Computed values

[r2SCAN meta-GGA] low-density non-crystalline InGaZnO₄ (mass density 5.53 g/cm³), In atom (bonded to 5 O at 2.07 to 2.22 Å), sample 3, generated by quenching, no defect introduced (remark: such values missed their lab check, which had only other elements; a learned potential made the glass): QCC C_Q for In-115 = -119 MHz, electric field gradient asymmetry parameter = 0.64
[LAK on r²SCAN geometries] amorphous 10:1:1 indium-gallium-zinc oxide, In atom (with a share of the trapped electrons; neighbours O at 2.06, 2.14 and 2.19 Å; nearest metal In at 3.07 Å; 3.76 Å from the defect) at interstitial H (charge -1; as a hydroxyl; nearest metals In at 2.6 Å, In at 2.7 Å, In at 2.7 Å, In at 2.8 Å and In at 2.9 Å) (remark: such values missed their lab check, which had only other elements; a learned potential made the glass; it may ionize in a larger cell; metals trap two of the electrons, and in HSE06 such forms are almost never as stable as charge +1): QCC C_Q for In-115 = -195 MHz, electric field gradient asymmetry parameter = 0.52
[LAK on r²SCAN geometries] amorphous 4:2:3 indium-gallium-zinc oxide, In atom (bonded to 4 O; to 5 O without the defect; 3.84 Å from the defect) at an O vacancy holding one H (charge +1; as H on metal; the missing O was bonded to 1 In, 1 Ga and 2 Zn; nearest metals Ga at 1.7 Å, Zn at 2.1 Å, In at 2.5 Å, Zn at 2.8 Å and Zn at 3.5 Å) (remark: such values missed their lab check, which had only other elements; a learned potential made the glass): QCC C_Q for In-115 = 265 MHz
[LAK on r²SCAN geometries] amorphous 3:1:2 indium-gallium-zinc oxide, In atom (bonded to 6 O at 2.10 to 2.31 Å), sample 5, generated by quenching, no defect introduced (remark: such values missed their lab check, which had only other elements; a learned potential made the glass): QCC C_Q for In-115 = 208 MHz
[HSE06 on r²SCAN geometries] amorphous In-Zn oxide (In:Zn = 1:1), In atom (bonded to 5 O; 3.78 Å from the defect) at an O vacancy holding one H (charge +1; as H on metal; the missing O was bonded to 3 In and 1 Zn; nearest metals Zn at 1.9 Å, In at 2.2 Å, In at 2.6 Å, In at 2.7 Å and Zn at 2.7 Å) (remark: such values missed their lab check, which had only other elements; a learned potential made the glass; the sign means little, as η is near 1): QCC C_Q for In-115 = 234 MHz
[r2SCAN meta-GGA] amorphous 5:1:3 indium-gallium-zinc oxide, In atom (bonded to 6 O; 2.58 Å from the defect) at an O vacancy holding two H (charge +2; as one H on metal and a hydroxyl; the missing O was bonded to 3 In and 1 Zn; nearest metals In at 2.0 Å, In at 2.5 Å, In at 2.6 Å, Zn at 2.6 Å and In at 3.6 Å) (remark: such values missed their lab check, which had only other elements; a learned potential made the glass): QCC C_Q for In-115 = -135 MHz, electric field gradient asymmetry parameter = 0.88
[LAK on r²SCAN geometries] amorphous In-Zn oxide (In:Zn = 1:3), In atom (with a share of the trapped electrons; neighbours O at 2.17, 2.18, 2.18 and 2.28 Å; nearest metal Zn at 2.86 Å; 1.93 Å from the defect) at an O vacancy (charge 0; the missing O was bonded to 2 In and 2 Zn; nearest metals Zn at 1.6 Å, Zn at 1.8 Å, In at 1.9 Å, In at 2.8 Å and Zn at 2.9 Å) (remark: such values missed their lab check, which had only other elements; a learned potential made the glass): QCC C_Q for In-115 = -117 MHz, electric field gradient asymmetry parameter = 0.78
[r2SCAN meta-GGA] amorphous 1:1:2 indium-gallium-zinc oxide, In atom (bonded to 5 O; to 6 O without the defect; 3.69 Å from the defect) at interstitial H (charge -1; as a hydroxyl; nearest metals Zn at 2.5 Å, Zn at 2.6 Å, Ga at 2.9 Å, In at 3.4 Å and Ga at 3.5 Å) (remark: such values missed their lab check, which had only other elements; a learned potential made the glass; metals trap two of the electrons, and in HSE06 such forms are almost never as stable as charge +1): QCC C_Q for In-115 = -142 MHz, electric field gradient asymmetry parameter = 0.67
[r2SCAN meta-GGA] amorphous In₂O₃, In atom (bonded to 5 O; 3.94 Å from the defect) at interstitial H (charge -1; as H on metal; nearest metals In at 1.8 Å, In at 2.0 Å, In at 2.5 Å, In at 3.3 Å and In at 3.7 Å) (remark: such values missed their lab check, which had only other elements; a learned potential made the glass; usually not the lowest form at this charge; the sign means little, as η is near 1): QCC C_Q for In-115 = 172 MHz, electric field gradient asymmetry parameter = 0.99
[HSE06 on r²SCAN geometries] amorphous 3:1:1 indium-gallium-zinc oxide, In atom (bonded to 5 O; to 6 O without the defect; 2.39 Å from the defect) at an O vacancy (charge +2; the missing O was bonded to 2 In, 1 Ga and 1 Zn; nearest metals Zn at 2.1 Å, In at 2.4 Å, Ga at 2.5 Å, In at 2.7 Å and Zn at 3.3 Å) (remark: such values missed their lab check, which had only other elements; a learned potential made the glass; includes a lasting rearrangement of the glass): QCC C_Q for In-115 = -164 MHz
[HSE06 on r²SCAN geometries] amorphous 2:1:2 indium-gallium-zinc oxide, In atom (neighbours O at 2.03, 2.04, 2.10, 2.22 and 2.53 Å; nearest metal Zn at 3.04 Å; 2.27 Å from the defect) at an O vacancy (charge +2; the missing O was bonded to 2 In and 2 Zn; nearest metals Zn at 1.8 Å, In at 2.3 Å, Zn at 2.9 Å, In at 2.9 Å and Zn at 3.2 Å) (remark: such values missed their lab check, which had only other elements; a learned potential made the glass): QCC C_Q for In-115 = -404 MHz, electric field gradient asymmetry parameter = 0.53
[LAK on r²SCAN geometries] amorphous 2:2:1 indium-gallium-zinc oxide, In atom (bonded to 5 O; 3.31 Å from the defect) at interstitial H (charge -1; as H on metal; nearest metals Zn at 1.6 Å, In at 2.1 Å, Ga at 2.7 Å, In at 2.8 Å and In at 3.3 Å) (remark: such values missed their lab check, which had only other elements; a learned potential made the glass; usually not the lowest form at this charge; includes a lasting rearrangement of the glass): QCC C_Q for In-115 = -192 MHz
[r2SCAN meta-GGA] amorphous In-Ga oxide (In:Ga = 1:1), In atom (neighbours O at 2.07, 2.12, 2.16, 2.22, 2.42 and 2.48 Å; nearest metal Ga at 3.01 Å; 2.65 Å from the defect) at an O vacancy (charge +2; the missing O was bonded to 2 In and 1 Ga; nearest metals Ga at 2.5 Å, In at 2.5 Å, In at 2.6 Å, Ga at 2.7 Å and In at 3.4 Å) (remark: such values missed their lab check, which had only other elements; a learned potential made the glass): QCC C_Q for In-115 = 329 MHz, electric field gradient asymmetry parameter = 0.64
[HSE06 on r²SCAN geometries] amorphous 5:1:6 indium-gallium-zinc oxide, In atom (bonded to 6 O; 3.72 Å from the defect) at an O vacancy (charge 0; the missing O was bonded to 1 In, 1 Ga and 1 Zn; nearest metals Ga at 1.5 Å, Zn at 1.7 Å, In at 2.4 Å, Zn at 3.2 Å and In at 3.7 Å) (remark: such values missed their lab check, which had only other elements; a learned potential made the glass; the sign means little, as η is near 1): QCC C_Q for In-115 = 214 MHz
[r2SCAN meta-GGA] amorphous In-Ga-Zn oxide (In:Ga:Zn = 2:1:1), In atom (bonded to 5 O; 2.41 Å from the defect) at interstitial H (charge -1; as a hydroxyl; nearest metals In at 2.4 Å, In at 2.6 Å, Zn at 2.6 Å, In at 2.6 Å and In at 3.3 Å) (remark: such values missed their lab check, which had only other elements; a learned potential made the glass; it may ionize in a larger cell; metals trap two of the electrons, and in HSE06 such forms are almost never as stable as charge +1): QCC C_Q for In-115 = 380 MHz, electric field gradient asymmetry parameter = 0.30
[LAK on r²SCAN geometries] amorphous 4:1:1 indium-gallium-zinc oxide, In atom (bonded to 6 O; 2.92 Å from the defect) at an O vacancy holding one H (charge -1; as H on metal; the missing O was bonded to 3 In and 1 Zn; nearest metals Ga at 1.7 Å, In at 1.7 Å, In at 2.5 Å, In at 2.9 Å and Zn at 3.2 Å) (remark: such values missed their lab check, which had only other elements; a learned potential made the glass; metals trap two of the electrons, and in HSE06 such forms are almost never as stable as charge +1): QCC C_Q for In-115 = 86 MHz
[r2SCAN meta-GGA] amorphous 1:3:2 indium-gallium-zinc oxide, In atom (bonded to 4 O and 2 H; to 5 O without the defect; 1.83 Å from the defect) at an O vacancy holding two H (charge 0; as two H on metals; the missing O was bonded to 2 In and 1 Ga; nearest metals In at 1.8 Å, Ga at 1.8 Å, In at 2.3 Å, Ga at 3.1 Å and Ga at 3.2 Å) (remark: such values missed their lab check, which had only other elements; a learned potential made the glass): QCC C_Q for In-115 = 258 MHz, electric field gradient asymmetry parameter = 0.67
[r2SCAN meta-GGA] amorphous In-Ga oxide (In:Ga = 1:2), In atom (bonded to 6 O; to 5 O without the defect; 3.58 Å from the defect) at interstitial H (charge -1; as a hydroxyl; nearest metals Ga at 2.3 Å, Ga at 2.5 Å, In at 2.7 Å, Ga at 2.9 Å and In at 3.1 Å) (remark: such values missed their lab check, which had only other elements; a learned potential made the glass; metals trap two of the electrons, and in HSE06 such forms are almost never as stable as charge +1): QCC C_Q for In-115 = -282 MHz, electric field gradient asymmetry parameter = 0.74